First-principles data

formula	space group	system	functional	remark	result
clean (100)-oriented TiN surface	-	surface Ti atom (bonded to 5 N, and to Cl of the adsorbate; 0.1 Å above the adsorbate-free surface's top heavy atom) beside the adsorbed product of the step HfCl4 → HfCl3* + Cl*, surface concentration Γ = 0.86 nm⁻²	PBEsol ΔSCF on r2SCAN+rVV10 geometries	its lab check passed, but had no case like this; the program warned about the relaxation's electronic state; the product may have lower forms	core-level Ti 2p3/2 binding-energy shift (relative to the substrate's own line) 0.43 eV
amorphous 1:3:6 indium-gallium-zinc oxide	-	Zn atom (bonded to 4 O; 3.90 Å from the defect) at an O vacancy (charge 0; the missing O was bonded to 1 Ga and 3 Zn; nearest metals Zn at 2.1 Å, Zn at 2.1 Å, Zn at 2.5 Å, Ga at 2.6 Å and Ga at 3.1 Å)	LAK on r2SCAN geometries	such values missed their lab check; a learned potential made the glass; the sign means little, as η is near 1	quadrupole coupling C_Q of ⁶⁷Zn 16.2 MHz
amorphous In-Ga-Zn oxide (In:Ga:Zn = 4:2:3)	-	H atom (of a hydroxyl; nearest O at 0.984 and 1.78 Å; its O has In at 2.24 Å (which has 5 O), In at 2.26 Å (6 O), In at 2.32 Å (6 O)) at interstitial H (charge -1; as a hydroxyl; nearest metals In at 2.3 Å, Zn at 2.5 Å, In at 2.6 Å, Zn at 2.8 Å and In at 2.9 Å)	HSE06 on r2SCAN geometries	such values missed their lab check, which had only other elements; a learned potential made the glass; metals trap two of the electrons, and in HSE06 such forms are almost never as stable as charge +1; includes a lasting rearrangement of the glass	quadrupole coupling C_Q of ²H 0.240 MHz; field-gradient asymmetry η 0.02
B in place of one Cu atom 1.0 Å below the Al-terminated θ-CuAl2(001) surface	-	-	r2SCAN+rVV10 on rescaled rev-vdW-DF2 geometries	the same calculation in rev-vdW-DF2 missed its lab check on pure metals	substitution energy (B taken from gaseous BH3 minus 3/2 H2, Cu returned to solid Cu) 0.02 eV; segregation energy (from the like site 3.5 Å deep, negative if this site is favored) -0.43 eV
4-atom W cluster on CH3-terminated Si(111), with one CH3 per top-layer Si atom	-	most favorable adsorption geometry found, cluster unreacted with the surface	rev-vdW-DF2	the same calculation in r2SCAN+rVV10 missed its lab check; may include a change of the surface itself; rests on an intact structure that is metastable against reacting with the surface	energy to detach one atom as an isolated adatom 5.64 eV
perovskite GdScO3	-	(001) film at 0% biaxial strain, space group Pnma	r2SCAN+rVV10	not checked against measurements; functionals give different space groups; 4f levels left out	share of O in the valence band edge 0.95; share of Sc in the conduction band edge 0.81; share of Gd in the conduction band edge 0.10; share of O in the conduction band edge 0.09
gas-phase reaction Li(C5Me5) → Li + C5Me5	-	-	a collision-limit estimate on ωB97M-V//PBE0-D3(BJ)	not checked against measurements	log10 of an upper bound on the high-pressure rate constant in s⁻¹ (200 °C) -16.1; log10 of an upper bound on the high-pressure rate constant in s⁻¹ (300 °C) -10.1; log10 of an upper bound on the high-pressure rate constant in s⁻¹ (400 °C) -5.9
SiBr3Cl* → SiBr2Cl* + Br* on the Si-terminated Mo3Si(110) surface	-	-	rev-vdW-DF2	DFT didn't follow the whole path	Si-Br distance in the transition state (breaking bond) 2.35 Å; magnitude of the transition state's imaginary frequency (rigid slab) 68 cm-1; net Bader charge on the adsorbate in the transition state -0.22 e; zero-point correction to the forward barrier -0.02 eV
P-site-doped InP (F-43m) with 6.1×10²⁰ Si atoms per cm³ (3.12% of that sublattice)	-	without spin-orbit coupling, r2SCAN+rVV10 cell size and shape kept as before doping, periodically spaced neutral dopants	DFT-r2SCAN	the same calculation in HSE06 missed its lab check	computed change in the band gap on doping (between the host-like band edges) -0.058 eV
pair of neutral V and Cd atoms in vacuum	-	lowest electronic state found, head-on collision, vs. center-of-mass energy	scalar-relativistic LDA	not checked against measurements	distance of closest approach (at 1000 eV) 0.603 Å; distance of closest approach (at 3000 eV) 0.4191 Å
gas-phase ion-pair formation e⁻ + Et2O → CH3CHOCH2CH3⁺ + H⁻ + e⁻	-	parent molecule: diethyl ether	ωB97M-V//ωB97X-D3(BJ)	not checked against measurements	thermochemical threshold energy at 0 K 9.29 eV
cubic diamond (C)	-	substitutional aluminum (AlC), charge 0, spin 1/2, about C3v symmetry, nucleus: C with 4 C at 1.53 to 1.54 Å, 3.72 Å from the atom with the most spin, mean of 3 alike	DD-PBE0 on HSE06 geometries	-	isotropic ¹³C hyperfine coupling a 3.28 MHz; axial ¹³C hyperfine coupling b (A∥ = a + 2b) 1.57 MHz; net spin on the atom (in its Voronoi cell) 0.009 electrons
polar Pca2₁ phase of HfO2 with 3.12 cat.% Mg and compensating vacancies on 1.56% of O sites	-	biaxially strained (+2%) (111) film, single Hf31MgO63 SQS, coherent polarization reversal through the tetragonal structure	DFT-PBEsol	not checked against measurements; the tetragonal structure is distorted	switching barrier 46.5 meV per formula unit; energy of the reversed state relative to the start, with the dopants left in place 5.7 meV per formula unit; spontaneous polarization (half the charge switched along c) 45.5 μC/cm²
thermal ALD of Ru on Ru(10-11) using RuO4 and CH3OH	-	doses: 10 Pa for 2 s then 100 Pa for 10 s, with 5 s purges	a mean-field microkinetic model on RPBE//rev-vdW-DF2 (worse than guessing on published processes)	this model missed its lab check; no growth of Ru; that may be false, as this functional puts deposition too far uphill	net Ru growth per cycle (100 °C) 0.00 atoms/nm²; net Ru growth per cycle (200 °C) 0.00 atoms/nm²
gas-phase reaction SnMe3(NHtBu) → SnMe3(NH2) + Me2C=CH2	-	-	r2SCAN-D4//PBE0-D3(BJ)	not checked against measurements	reaction enthalpy at 298 K 61.9 kJ/mol
aqueous [CoCl4(H2O)2]⁻	-	octahedral, singlet	ωB97M-V/SMD//B3LYP-D4 with no outer waters	a closed shell was kept, though an open one is lower; a structure keeps a stray imaginary mode	intrinsic atomic orbital charge on Co 1.21 e; mean intrinsic atomic orbital charge per Cl ligand -0.62 e; mean intrinsic atomic orbital charge per water ligand 0.14 e; intrinsic atomic orbital charge on the most positive H 0.433 e
gas-phase dissociation AlMe(OH2) → AlMe + H2O	-	-	PBE0-D3(BJ)//ωB97X-D3(BJ)	not checked against measurements	bond dissociation energy at 0 K 0.31 eV
an extra Mo atom in amorphous Si2N2O	-	mean over cells' lowest sites	r2SCAN+rVV10 on r2SCAN geometries	not checked against measurements; a learned potential made the glass; the guest binds to a flaw of the glass in some cells	transition level above valence band (+2/+1) 0.65 eV; transition level above valence band (+1/0) 1.46 eV
adsorbed CH3CH2CH2CH3 on Al-terminated Al3Ti(110)	-	-	RPBE//rev-vdW-DF2	the same calculation in rev-vdW-DF2 missed its lab check	adsorption energy (negative if bound) 0.15 eV; formation energy (against CH4(g) and H2(g)) 2.54 eV
aqueous conversion of [Mg(C6H4O2)(H2O)4] (octahedral, singlet, ligand bound by 2 phenolic O) to [Mg(C6H4O2)(H2O)3] (trigonal bipyramidal, singlet, ligand bound by 2 phenolic O)	-	balanced by liquid water; ligand, in any protonation state: catecholate	ωB97M-V/SMD//B3LYP-D4 with no outer waters	not checked against measurements	standard Gibbs energy change at 25 °C 6.0 kJ/mol
CH3NH2* → CH2NH2* + H* on Mo(110)	-	-	RPBE//rev-vdW-DF2	not checked against measurements	reaction energy (each species adsorbed separately) -0.25 eV
Hf(NEtMe)4 adsorbed on β-Si3N4(0001) with 6.0 OH and 6.0 NH per nm²	-	intact molecule, surface coverage 0.67 nm^-2	r2SCAN+rVV10	the surface is metastable, as it has a lower form; at best metastable, as a reacted form is lower in r2SCAN+rVV10	net Bader charge on the adsorbate 0.13 e; vacuum level shift on adsorption -1.03 eV
bixbyite In2O3	Ia-3	Mn on In's site, charge +1, spin 3/2, on the In site with 6 O at a mean 2.18 Å, about S6 symmetry, nucleus: O with 4 In at 2.12 to 2.24 Å, 4.06 Å from the atom with the most spin, mean of 6 alike	PBEsol on HSE06 geometries	-	isotropic ¹⁷O hyperfine coupling a -1.38 MHz; axial ¹⁷O hyperfine coupling b (A∥ = a + 2b) -0.38 MHz; quadrupole coupling eQVzz/h of ¹⁷O -1.37 MHz; net spin on the atom (in its Voronoi cell) 0.010 electrons
bcc W(110) / Si-terminated fluorite NiSi2(111) junction	-	stacking from bottom to top, 15:8 coincidence cell, strain ≤ 2%, close-packed rows rotated by 5° from one crystal to the next	r2SCAN + Landauer transport	this method missed its lab check on sharp joins of pure metals; an idealized interface	specific resistance 2.89 fΩ m²; mean electron reflection probability (incident from the lower W) 73.0 %; mean electron reflection probability (incident from the upper NiSi2) 58.2 %; Landauer conductance per area 0.2268 ×10¹⁵ S/m²